{"compound": "Al3Sc", "space_group": "Pm-3m", "system": "L12, pulled along [211], free to relax laterally and in shear", "method": "r2SCAN", "bond distance r_Al–Sc (bond with the largest elongation, ε_tensile = 0%) [Å]": 2.887, "bond distance r_Al–Sc (bond with the largest elongation, ε_tensile = 1%) [Å]": 2.908, "bond distance r_Al–Sc (bond with the largest elongation, ε_tensile = 2.5%) [Å]": 2.939, "bond distance r_Al–Sc (bond with the largest elongation, ε_tensile = 5%) [Å]": 2.991, "bond distance r_Al–Sc (bond with the largest elongation, ε_tensile = 7.5%) [Å]": 3.045, "bond distance r_Al–Sc (bond with the largest elongation, ε_tensile = 10%) [Å]": 3.098}